Computed values

Compound, System, Functional, Remark, Result
Mo(cyclo[CCHCHCHCH])CpCl2 adsorbed on Mo(110), -, rev-vdW-DF2, "some starts fell apart, so it may be short-lived", net Bader charge on the adsorbate -2.33 e; work function change on adsorption (one adsorbate per 1.75 nm²) -0.65 eV; highest harmonic wavenumber of the adsorbate 3121 cm-1
face-centered cubic Au, Ta_Au, PBEsol, this method missed its lab check, change in formation energy at a hydrostatic volume change of -1.5% 10 meV; change in formation energy at a hydrostatic volume change of +1.5% -9 meV; change in formation energy at -2% biaxial strain in the (111) plane -59 meV; change in formation energy at +2% biaxial strain in the (111) plane -60 meV; change in formation energy at -1% strain under uniaxial stress along [100] -5 meV; change in formation energy at +1% strain under uniaxial stress along [100] -6 meV
m-HfO2, "Va_O–F_O pair, lowest-energy structure taken separately for each charge", r2SCAN, the pair may not be bound; not checked against measurements, "relaxation volume (charge +2, Fermi level at the valence band top) -1.9 Å³; relaxation volume (charge +2, Fermi level at the conduction band bottom) -0.1 Å³"
hydroxylated low-quartz SiO2(0001) with 9.7 geminal Si-OH per nm², "etch step (*O)2SiF(OH) + HF(g) + H2O(g) → (*O)SiF2(OH) + *OH + H2O(g) (HF breaking the Si-O back bond, with H2O as the proton's relay), periodic surface cell, 1.44 nm² in area", HSE06-D3(BJ)//r²SCAN+rVV10, r2SCAN+rVV10 missed its lab check on barriers; a higher saddle may lie on the way; the saddle covers only a later part of the step, activation barrier (from the adsorbed state) 1.46 eV; transition-state energy (relative to the separated reactants) 0.51 eV